With DFT (r2SCAN), we obtain for Th2PaP4 in I-42d a net magnetic moment of 0.12 μB/atom. Calculations on LiYS2 in C2/m with r2SCAN+rVV10 yield a net magnetic moment of 0.00 μB/atom.